polar orthorhombic (Pca21) ZrO2 with Ba on 6.25% of the cation sites and compensating vacancies on 3.12% of the O sites ((001) film, εxx = εyy = -2%, single SQS cell (Zr30Ba2O62)) was studied in r2SCAN+rVV10, where its average Born effective charge of Ba equals 2.87 e, its average Born effective charge of Zr equals 5.33 e and its average Born effective charge of O equals -2.67 e.

Within r2SCAN+rVV10, monoclinic (P21/c) HfO2 with Ba on 3.12% of the cation sites and compensating vacancies on 1.56% of the O sites (clamped to the polar phase's (001) plane at -3% biaxial strain, in its own lowest orientation, one quasi-random Hf31BaO63 cell) is found to have an average Born effective charge of Ba of 2.92 e, an average Born effective charge of Hf of 5.14 e and an average Born effective charge of O of -2.58 e.

tetragonal (P42/nmc) Hf0.5Zr0.5O2 with Ba on 3.12% of the cation sites and compensating vacancies on 1.56% of the O sites (clamped to the polar phase's (111) plane at +3% biaxial strain, in its own lowest orientation, one quasi-random Zr16Hf15BaO63 cell) was studied in r2SCAN+rVV10 (remark: the tetragonal cell is distorted, and is tetragonal only on average), where its average Born effective charge of Ba equals 2.79 e, its average Born effective charge of Hf equals 5.23 e, its average Born effective charge of Zr equals 5.31 e and its average Born effective charge of O equals -2.64 e.